Calculated properties

DFT-r2SCAN predicts that the Ag_Al^{0} defect (next to 6 Al and 6 Cu) in Ag2Cu3Al2 intermetallic in R3m (28-atom cell, from the pure elements) has a defect formation energy of 0.40 eV.
optB88-vdW predicts that the V_Au^{0} defect in Mg2AuAg intermetallic in P4/mmm (32-atom cell, from the pure elements) (remark: doubtful: it includes the strain energy of another functional's geometry) has a defect formation energy of 1.33 eV.
BLYP predicts that the Ni_Sn^{0} defect (9-fold site) in Ca2NiSn2 intermetallic in C2/m (30-atom cell, from the pure elements) (remark: doubtful: it includes the strain energy of another functional's geometry) has a defect formation energy of 1.09 eV.
vdW-DF2 predicts that the Ni_Pt^{0} defect (next to 4 Fe, 4 Ni and 4 Pt) in Fe2Pt3Ni3 intermetallic in F222 (32-atom cell, from the pure elements) (remark: doubtful: it includes the strain energy of another functional's geometry) has a defect formation energy of -0.56 eV.